## PbSi₃Ge₄ in R3m, (0001) in-plane biaxial strain of -1.5%
rev-vdW-DF2 results
density of states within about 0.2 eV of the Fermi level: 0.162 states/eV per atom
energy relative to the unstrained cell: 4.830 meV/atom
mean in-plane stress, positive in tension: -1.922 GPa

## BeZn₃Se₄ in Pm, (010) in-plane biaxial strain of +0.8%
r2SCAN results
remark: without LO-TO splitting
top optical phonon: 458 cm⁻¹

## PtAlPb in F-43m
PET-OMAD-S (machine-learned potential) results
remark: without LO-TO splitting
top optical phonon: 193 cm⁻¹

## CdIn₂SnAs₄ in I-42m
PBEsol results
bulk modulus: 55 GPa

## BeHgGeSe₄ in I-4
PBEsol results
mean electron mass: 0.11 electron masses

## ordered Na₀.₈Li₀.₂I in R-3m
PBEsol results
energy of formation: -1.4 eV per atom

## LuSbI₆ in C2
HSE06+D3(BJ) results
remark: without LO-TO splitting
top optical phonon: 167 cm⁻¹

## MgLa₂SiO₆ in R-3
PBEsol results
static permittivity: 25

## RbVCl₆ in R-3
DD-PBE0 results
calculated band gap: 2.4 eV

## LaZnSn₂ in P4/nmm
PBEsol results
elastic constant C33: 74.21 GPa
elastic constant C44: 41.31 GPa
Poisson's ratio (Hill average): 0.255
longitudinal speed of sound in a polycrystal: 3.876 km/s
transverse speed of sound in a polycrystal: 2.224 km/s
elastic Debye temperature: 252.4 K

## YGe₃ in Cmcm, uniaxially strained by -2% along [010]
WC results
density of states within about 0.2 eV of the Fermi level: 0.324 states/eV per atom

## ordered Ba₀.₈Sr₀.₂Te in R-3m, +3.6% strain along [0001], no Poisson relaxation
MS-PBEl results
energy relative to the unstrained cell: 7.425 meV/atom
uniaxial stress, positive in tension: 1.565 GPa

## Ba₂BiNbO₆ in C2/m
MACE-MPA-0 (machine-learned potential) results
shear modulus (Hill average): 29.57 GPa
Young's modulus (Hill average): 82.26 GPa
Poisson's ratio (Hill average): 0.391
longitudinal speed of sound in a polycrystal: 4.928 km/s
transverse speed of sound in a polycrystal: 2.085 km/s
elastic Debye temperature: 276.1 K

## Sr₂CdSb₂ in Cmc2₁, uniaxially strained by -1% along [001]
PBEsol results
calculated smallest direct gap: 0.666 eV

## calcite CaCO₃ in R-3c
HSE06 results
lattice constant a: 5.017 Å
lattice constant c: 17.13 Å
density: 2.671 g/cm³
mean distance to the nearest neighbour: 1.503 Å
mean distance from Ca to its 6 nearest neighbours: 2.373 Å
experiment: a = 4.99, c = 17.06 Å (calcite), density = 2.71 g/cm³ (calcite, 298 K)

## Co₄NiPd₃Si₄ in I-42m
r2SCAN results
calculated band gap: 0.0 eV

## SnBr₂ in C2/m, under 4 GPa
r²SCAN+rVV10 results
longest distance from Sn to its first shell of neighbours: 2.963 Å
change in volume: -11.76 %

## GaAl2N3 in P-3m1, at 6 GPa
MS-PBEl results
volume: 9 Å³ per atom

## CsInCl₃ in R-3
MS0 results
volume: 34 Å³ per atom

## TaNbTi₂C₃ in R3m
PBEsol results
remark: doubtful: the cell is unstable against strain in DFT
elastic constant C11: 408.2 GPa
elastic constant C12: 119.0 GPa
elastic constant C13: 143.5 GPa
elastic constant C33: 396.2 GPa
elastic constant C44: -92.29 GPa

## ordered Na₀.₅Li₁.₅SrSe₂ in Cm
HSE06 results
calculated band gap: 3.8 eV

## LaZr3 in P4/mmm
vdW-DF-cx results
density of states within about 0.2 eV of the Fermi level: 1.396 states/eV per atom
mean Fermi velocity: 3.577 10⁵ m/s

## HfCuAl in P4/nmm
PBEsol results
density of states within about 0.2 eV of the Fermi level: 0.647 states/eV per atom
shear modulus (Hill average): 42.39 GPa
Young's modulus (Hill average): 114.0 GPa
elastic constant C11: 158.9 GPa
elastic constant C12: 80.51 GPa
elastic constant C13: 112.6 GPa

## ordered Sn₀.₅Ge₀.₅ in P-6m2, uniaxially strained by -1% along [0001]
LDA results
volume: 28 Å³ per atom